Simulation summary

Al2NbMg (space group P4/mmm) / PBEsol / bulk modulus 109 GPa
ZrHfCN (space group P4/mmm) / r2SCAN / density 10.00 g/cm³ / energy above competing phases 0 meV/atom / cohesive energy 7.66 eV/atom / states at Fermi level 0.22 per eV per atom
Ru4Si3 (space group Pnma) / r2SCAN / root-mean-square Fermi velocity 3.06 10⁵ m/s / plasma frequency along a 2.41 eV / plasma frequency along b 3.62 eV / plasma frequency along c 1.74 eV
AlPt2La (space group P6_3/mmc) / r2SCAN / shear modulus 37 GPa / Young's modulus 101 GPa